Computed values

compound, symmetry, theory, result
SrLa₂Se₄, Fd3̄m, PBEsol, ε_s 13.0
SnPtS₄, P3̄m1, AK13, CBM effective mass 0.63 m_e